crystal & symmetry & case & functional & frequency at 50% cumulative lattice thermal conductivity [cm^-1] & frequency at 90% cumulative lattice thermal conductivity [cm^-1] \\
\hline
Ru3 Sb2 Ti2 & R3m & at 300 K & r²SCAN & 76 & 157 \\
Ba6Sc2W3O18 & R-3m & at 300 K & r²SCAN & 55 & 256 \\